Computed values

DFT-PBEsol predicts that La$_3$Tl$_2$Ga (#164) has a bulk modulus B$_0$ of 55 GPa.

DFT (r2SCAN) gives Pb$_4$CdSTe$_4$ (#160) (remark: doubtful) a CBM effective mass of 0.16 m_0.

DFT-PBEsol gives MgLa$_2$HfO$_6$ (#148) a hole effective mass (harmonic mean over directions) of 1.067 m_0.

DFT-PBEsol predicts that In4Al2PAs5 (P3m1) has a cell volume per atom of 26 Å³ per atom.

hybrid DFT (HSE06) gives delta-AuSn (#194) (under uniaxial strain of -1% in the [0001] direction) a near-Fermi-level density of states (DOS, window half-width ≈ 0.2 eV) of 0.312 states/eV per atom, an avg. Fermi velocity v$_F$ of 11.65 10⁵ m/s, an E$_{strained}$ − E$_{unstrained}$ of 1.089 meV per atom and a uniaxial stress (tension positive) of -1.324 GPa.

HISS predicts that MgPb$_3$O$_4$ (#215) has a wavenumber of the lowest-lying optical phonon at the Brillouin zone centre (negative if imaginary) of -216.3 cm-1.

optB86b-vdW gives HfNbMo (#74) a calculated electronic band gap of 0.0 eV.

r²SCAN+SOC gives InGa3AlSb5 (R3m) (+2% biaxial strain in the (0001) plane, other dimensions held) an E$_{strained}$ − E$_{unstrained}$ of 8.956 meV per atom and an average in-plane normal stress (+ tensile, − compressive) of 2.263 GPa.